{"compound": "CaLaPdAu", "space_group": "No. 216", "system": "(110) surface, 12.7 Å thick film", "method": "r2SCAN+SOC", "work function [eV]": 2.72}
{"compound": "Zr2MnCu", "space_group": "P4/mmm", "system": "(110) surface, 4.5 Å film", "method": "PBEsol+SOC", "work function [eV]": 3.82}
{"compound": "V4Mo4Cr", "space_group": "No. 139", "system": "(110) surface, 12.8 Å thick film", "method": "r2SCAN", "work function [eV]": 4.64}
{"compound": "MoIr2", "space_group": "No. 141", "system": "(001) surface, 11.5 Å thick film", "method": "HSE06", "work function [eV]": 5.15}